DFT-HSE06 gives GaAlAs2 in P2/m (cell parameters taken from GaAlP2) a calculated E_g^dir of 0.628 eV.
DFT-PBEsol gives MgZnIn4O8 in R3m an incompressibility of 149 GPa.
r2SCAN+D3(BJ)+SOC gives AlB2-type HfB2 (+1.5% (10-10) biaxial strain) a density of states within about 0.2 eV of the Fermi energy of 0.092 states/eV per atom, an E_strain of 8.596 meV per atom and an average in-plane stress (tensile positive) of 9.147 GPa.
DFT-PBEsol gives TiSn3O8 in C222 a highest zone-center phonon frequency of the computed cell of 757.7 cm⁻¹ and an enthalpy of mixing ΔH_mix from the I41/amd end members TiO2 and SnO2 of 16.84 meV per atom.